Calculated properties

According to r2SCAN+D3(BJ), Lu2CCl2 in R-3m has an a of 3.579 Å, a lattice constant c of 27.12 Å, a density ρ of 7.167 g/cm³, a ⟨dNN⟩ of 2.536 Å, a smallest first-neighbour distance of carbon of 2.435 Å and a maximum first-shell bond length around carbon of 2.435 Å. Experiment gives it a = 3.602, c = 27.16 Å (3R).